Calculated properties

When NiBBi (P4/nmm) is calculated with r²SCAN+rVV10, the E$_f$ is 0.17 eV/atom. When Ag2HfO5Rh (No. 4) is calculated with r2SCAN (remark: the magnetic order is undecided), the site magnetic moment (max.) is 0.70 μB, the magnetization is 0.03 T, the magnitude of the spin polarization at the Fermi level is 11 % and the E(lowest non-FM order) − E(FM) is -6 meV per magnetic atom. We ran r2SCAN on hexagonal Nb$_3$N$_4$ (P6$_3$/m, #176) and found that its net spin moment is 0.00 Bohr magnetons per atom. We ran r²SCAN+rVV10 on triclinic CuInO(AsO$_4$) (P$\bar{1}$, #2) and found that its crystallographic density D$_x$ is 5.71 g/cm3, its formation energy ΔE$_{cp}$ relative to the most competing phases is 55 meV atom⁻¹ and its atomization energy per atom is 4.41 eV/atom.